Calculated properties

Compound  Space group  Theory  Remark  Result
hexagonal OsB2  -  PBEsol  -  ω_log 22.4 meV; clean-limit London penetration depth 64 nm; clean-limit coherence length 71 nm; superconducting gap variation over the Fermi surface 88 %; product λ⟨ω²⟩ of EPC constant and mean square phonon frequency 927 meV²
Li3CrO3F  Pmmm  r2SCAN+U  the magnetic order is undecided  highest magnetic moment on any atom 1.82 μ_B; net magnetization 0.36 T; abs((N_↑ − N_↓)/(N_↑ + N_↓)) at E_F 100 %; energy gain of the FM state over the most stable alternative spin configuration 0.0 meV per magnetic atom
Hf2Ni2Bi3  R3m  r2SCAN with spin-orbit coupling  -  mean spin-splitting energy ⟨ΔE⟩ at E_F (r²SCAN) 119 meV
CaPrNi2O6  R32  r²SCAN  4f moments left out  total magnetic moment per atom 0.10 Bohr magnetons per atom